First-principles data

| formula | case | theory | shortest I-Rh distance (adsorbate I, surface Rh) [angstrom] | largest C-H bond length inside the adsorbate [angstrom] | intra-adsorbate C–C bond length [angstrom] | intra-adsorbate C–I bond length [angstrom] |
|---|---|---|---|---|---|---|
| CH3CH2I_ad on the rhodium (111) facet already bearing Cp ligands at a surface density of 1.9 nm⁻² | A = 1.57 nm² | rev-vdW-DF2 | 2.67 | 1.11 | 1.50 | 2.29 |